DFT results

RbBrCl2 [R-3m], Te substituting for Br, 1 in 12 by HSE06 (remark: doubtful) -> calculated largest energy gap near the Fermi level 1.194 eV
IrRh3 [#47], neutral vacant iridium site, 32-site supercell, μ_Ir at the Ir-rich limit by HSE06 (remark: doubtful: it includes the strain energy of another functional's geometry) -> formation enthalpy 2.00 eV
RbMnP [#129], neutral interstitial hydrogen, 24 atoms per supercell by HSE06 -> electronic density of states near the Fermi level (within about 0.4 eV) 0.398 states/eV per atom, spin polarisation near the Fermi level 28.63 %
HfPtZn [Cmcm], (100) surface, 6.5 Å film by vdW-DF-cx (remark: doubtful) -> electronic density of states near the Fermi level (within about 0.2 eV) 0.657 states/eV per atom
Li4Rh2AlGa [P-4m2] by LAK -> cell volume per atom 13.6 Å³ per atom
Ta2Fe3Co [#166], neutral cobalt-on-iron antisite defect, pure-element reservoirs, 24-atom supercell by PBEsol -> formation enthalpy -0.03 eV
Pt5Ag6 [#12] by EAM (force field) (remark: without LO-TO splitting) -> top zone-centre optical mode 199 cm-1
Mo3Cr4 (1 1 0) [#139], 6.3 Å thick film by HISS -> calculated energy band gap 0.00 eV
ordered Zr0.5Ti0.5Fe [#123] by r2SCAN -> cell volume per atom 14.2 Å³ per atom
MoPt (1 0 1) [#123], 11.3 Å thick film by LDA -> electronic density of states near the Fermi level (within about 0.2 eV) 1.072 states/eV per atom
ZrRu2Si2 [#139] by AM05 -> electronic density of states near the Fermi level (within about 0.4 eV) 0.451 states/eV per atom
ordered TaWSe3.5Te0.5 [#6], neutral vacant tungsten site (next to 4 Se and 2 Te), pure-element reservoirs, 24-atom supercell by r2SCAN (remark: doubtful: it includes the strain energy of another functional's geometry) -> formation enthalpy 2.40 eV